DFT results

## SrInIO6 (0001) surface [P312]
r2SCAN+rVV10 results
semilocal ionisation energy: 5.25 eV
semilocal electron affinity: 2.11 eV

## Heusler LuNi2Sn
DFT-r2SCAN results
magnetic moment: 0.0 μB/atom